Calculations on O$_\text{i}^{×}$ in monoclinic TaHf$_{2}$Mg$_{3}$N$_{6}$ [C2/m, #12] (36-atom cell, chemical potentials of the pure elements) with DFT-HSE06 (remark: doubtful: it includes the strain energy of another functional's geometry) yield a defect formation energy of -0.17 eV.
With TPSSh, we obtain for orthorhombic Sb$_{4}$SiSe$_{4}$S$_{4}$ [Imm2, #44] a calculated band gap of 1.20 eV.
Calculations on Ag5AuCu10 [Immm] with DFT-r2SCAN yield a volume of 13.7 Å³ per atom.
Calculations on the (010) surface of Ti5In [Amm2] (8.8 Å film) with DFT-HSE06 yield a calculated band gap of 0.00 eV.
Calculations on Ti$_\text{Mn}$ in tetragonal Ni$_{3}$Pd$_{3}$CoMn [P4mm, #99] (1 out of 4) with DFT-PBEsol yield a substitution energy of -1.69 eV.
With DFT-r2SCAN, we obtain for v$_\text{Zn}^{×}$ in trigonal Zn$_{2}$Sc$_{2}$O$_{5}$ [P$\bar{3}$m1, #164] (36-atom cell, chemical potentials of the pure elements) a defect formation energy of 5.37 eV.
Calculations on a neutral Zn-on-Ga antisite (4-fold site) in ZnGa5O8 [I-4m2] (28-atom cell, from the pure elements) with DFT-r2SCAN yield a defect formation energy of -1.76 eV.
Calculations on a (001) thin film of RuNb$_{2}$ (~10 Å thick, outermost Nb replaced by Al) with DFT (LDA) yield a calculated band gap of 0.00 eV.